Simulation summary

formula & space group & theory & result \\
\hline
ScBiSe₃ & P2₁/m & AMSET without the carriers' screening of phonons (r2SCAN's bands fitted to HSE06's, with spin-orbit coupling) & Fröhlich scattering fraction for electrons in the impurity-free crystal at 600 K 97 %; best-to-worst-axis S²σ ratio at 600 K from AMSET, at the electron concentration that maximizes the best-axis S²σ 8.3; peak n-type thermoelectric power factor S²σ at 600 K along the most favorable axis, from AMSET 5.3 μW/(cm K²); electrical conductivity at an electron concentration of 10¹⁹ cm⁻³ and 600 K (AMSET) 21 S/cm; electron mobility at n = 10¹⁹ cm⁻³ and 600 K (AMSET) 13 cm² V⁻¹ s⁻¹ \\
GaNi₄Ge₃ & Pmc2₁ & r2SCAN+rVV10 & volume 13 A^3/atom \\
Pd₃Mg₂Sc₃ & P4mm & DFT-r2SCAN & shear elastic modulus 38 GPa; Young's modulus E 99 GPa \\
CoIn3 & P42/mnm & DFT-r2SCAN & formation enthalpy 0.0 eV/atom \\